Calculated properties

Formula, Symmetry, System, Functional, Remark, Total magnetic moment per atom [μB per atom]
CaMnO2 (calcium manganese oxide), P4/mmm, -, DFT-LDA, not the ground state, 0.80
CaMn2Sb2, P-3m1, "+3% biaxial strain in the (0001) plane, other dimensions held", GGA-PBEsol, not the ground state, 1.40
Mg6MnAs2 (magnesium manganese arsenide), P-62m, "+1.5% strain along the [0001] axis, no transverse cell relaxation", TPSS, -, 0.43
FeCo5Zn2, I4/mmm, -, GGA-PBEsol, -, 1.16
MnC18N5H16O4, P-1, +4.5% uniaxial strain along [001], r2SCAN+rVV10, -, 0.09
FeBr3, R-3, at 1 GPa, rVV10, -, 0.00
NiGeS3, P-31m, -, PBEsol+SOC, -, 0.11
intermetallic Mn2CoNi3, Cmmm, -, SOGGA, -, 1.35